Formula & Symmetry & System & Functional & Remark & Result \\
\hline
α-gallium nitride & - & H in an interstitial position neighboring Be substituting for Ga, trigonal C_3v center, charge q = 0 & r2SCAN & - & H-N bond distance at the defect site 1.011 angstrom; H···A distance (A = nearest acceptor faced by the defect H, here N) 2.491 angstrom; average Be–N bond length over 3 bonds to the defect Be 1.704 angstrom; net integrated spin magnetization 0 Bohr magnetons \\
first transition state in the aqueous cleavage of the Ge-S bond of Ge(OH)3-SGeH3 (a cluster model of sulfur-passivated germanium) by HF with H3O⁺ & - & 3 further explicit waters, etchant at 1 mol/L, its parts already together, associative path; at this point: Ge-F forms and H transfer & B3LYP-D4/C-PCM & - & interatomic distance r(Ge-S) for the bond to the departing group 2.206 angstrom; imaginary frequency magnitude 179 cm^-1; incipient Ge–F bond length 2.285 angstrom; angle of the bond being formed to the leaving-group bond 80 degrees \\
(21$\bar{3}$0)-oriented 180° domain wall in Al$_{0.750}$Sc$_{0.250}$N with the wurtzite structure & - & IDB* with kinks 2.5 u.c. apart, migration step = shift of the existing kinks, one random sample, N = 216 sites & PBEsol on r²SCAN+rVV10 geometries & not checked against measurements & areal energy density of the domain wall 220 mJ/m² \\
vapor-phase elimination of atomic I from SeI$_4$ to give SeI$_3$ & - & - & B2GP-PLYP-D3(BJ)//ωB97X-D3(BJ) & not checked against measurements & ΔE$_{diss}$(0 K) 0.70 eV \\
one Bi atom on free-standing monolayer h-BN with a four-atom hole (one B and its three neighbours) & - & - & rev-vdW-DF2 on r²SCAN+rVV10 geometries & the same calculation in r2SCAN+rVV10 missed its lab check & −ΔE$_{ads}$ at the most stable site, relative to the free atom 1.25 eV; E$_{TS}$ − E$_{free}$ atom for penetration through the sheet 1.93 eV; energy at the global minimum site vs. adatom on the pristine sheet -1.07 eV; saddle-point energy for permeation through the sheet, relative to an adatom on the pristine sheet 2.11 eV \\
wurtzite BeO & P63mc & interstitial Mg & HSE06 & - & nearest-neighbor Mg-O distance (charge state +2) 1.86 angstrom \\
step Ru(CH$_2$CHCHCH$_2$)* + O* ⟶ CH$_2$CHCHCH$_2$O* + Ru* on the Ru(10$\bar{1}$1) slab & - & - & RPBE//rev-vdW-DF2 & this method puts whole depositions too far uphill & reaction energy relative to isolated adsorbed species, without coadsorbate interactions 0.89 eV \\
1T-PtSe$_2$ monolayer, free-standing, with one top-side Se point vacancy and one Li atom & - & at its adsorption site for approach from above, sheet supercell of 47 atoms & r²SCAN+rVV10 & - & energy of the highest occupied state referenced to the atom-side vacuum level -4.96 eV; lowest unoccupied molecular orbital (LUMO) energy with respect to the vacuum on the atom's side of the sheet -4.51 eV \\
amorphous In-Zn-O with In:Zn = 2:1 & - & Zn atom (bonded to 4 O at 1.90 to 2.14 Å), defect-free quenched configuration #1 & r2SCAN & such values missed their lab check; a learned potential made the glass & nuclear quadrupole coupling constant C_Q of ⁶⁷Zn -25.0 MHz; η (EFG) 0.57 \\
α-Al2O3 & R-3c & Fe on Al's site, charge -1, spin 2, about C1 symmetry, nucleus: Al with 6 O at 1.82 to 1.99 Å, 3.16 Å from the atom with the most spin & r²SCAN on HSE06 geometries & the isotropic part lacks core polarization & isotropic hyperfine parameter a for ²⁷Al 1.75 MHz; b(²⁷Al) = (A$_∥$ − A$_{iso}$)/2 0.65 MHz \\
amorphous In-Ga-Zn oxide (In:Ga:Zn = 1:3:2) & - & Ga atom (bonded to 4 O; 3.70 Å from the defect) at an O vacancy (charge 0; the missing O was bonded to 1 In, 1 Ga and 2 Zn; nearest metals Ga at 1.5 Å, Zn at 1.5 Å, Zn at 2.3 Å, In at 2.7 Å and Ga at 3.4 Å) & HSE06 on r²SCAN geometries & such values missed their lab check; a learned potential made the glass & ⁷¹Ga quadrupole coupling C_Q (eQV_zz/h) -9.5 MHz \\
Tl-doped Au Σ5 (310)[001] symmetric tilt grain boundary (fcc) & - & substitutional at the most open Au site, one solute per 0.54 nm² & r2SCAN & this method missed its lab check & solute binding energy relative to a substitutional site in bulk Au, negative if bound -0.75 eV \\
TiN (100), bare & - & reaction RuO4 → RuO3* + O* at a full inhibitor layer of thiophene (bound by thiophene → C4H3S* + ½ H2; 3.9 per nm²), less one molecule per cell,, in-plane cell area 1.78 nm² & r²SCAN+rVV10 & an unconfirmed saddle; other bonds change too & transition-state Ru–O distance (reacting atoms) 2.81 angstrom; transition-state O–Ti distance (reacting atoms) 1.69 angstrom \\
GaEt3 adsorbed on bare monoclinic HfO2(-111) & - & coverage 0.76 per nm², intact & rev-vdW-DF2//r²SCAN+rVV10 & not checked against measurements & adsorbate binding energy E$_b$ (more negative = stronger binding) -1.46 eV \\
gaseous AlHCl & - & name: chlorohydridoaluminium & B2GP-PLYP-D3(BJ)//ωB97X-D3(BJ) & - & adiabatic ionization energy (AIE) 7.41 eV \\
gas-phase dissociative attachment (e + ScH$_2$(NH$_2$) → NH$_2$⁻ + ScH$_2$) & - & - & CCSD(T)//ωB97X-D3(BJ) & not checked against measurements & 0 K thermochemical threshold energy 3.85 eV \\